r2SCAN predicts that the Nb-W-Au compound Nb2WAu2 (P4/nmm) has a density ρ of 14.66 g cm⁻³, an E_hull (compound itself excluded from the hull) of 91 meV/atom, a cohesive energy per atom of 5.59 eV/atom and an electronic DOS g(EF) of 0.48 per eV per atom.